Computed values

NH/TiN(111) (1 ML, bulk-continuation N sites), Al atom (bonded to O and 2 C, and to N of the surface) of intact adsorbed AlMe2(OiPr), areal coverage of 1.08 per square nanometer by r2SCAN ΔSCF on r2SCAN+rVV10 geometries (remark: not checked against measurements; an idealized termination) => initial-state part of the Al 2p3/2 shift (relative to Al bonded to O and 2 C in gaseous AlMe2(OiPr), after adding the adsorbate-free surface's work function) -1.96 eV